{"formula": "amorphous phase of Hf₂Si₂O₅N₂", "case": "reaction Hf-O + H2O → Hf-OH + H-O of one molecule with one Hf-O bond, state: product, site: one 2.21 Å bond selected for low TS energy, attacked Hf neighbours: 6 O, leaving O neighbours: 3 Hf, angles to the bond at O: 99°, 137°", "xc": "r2SCAN+rVV10", "remark": "a learned potential made the glass; other bonds change too; the attacked bond doesn't fully break", "internuclear distance r between the attacked hafnium and the leaving oxygen [Å]": 2.37, "Hf–O distance (attacked atom to the molecule's O) [Å]": 2.17, "separation of the migrating hydrogen from the molecule-derived oxygen [Å]": 3.47, "O(leaving)–H(transferred) distance [Å]": 0.97}